Crystal  Symmetry  Method  Magnetization M [μB/atom]
Lu2FeAl3  R-3m, No. 166  r²SCAN  0.42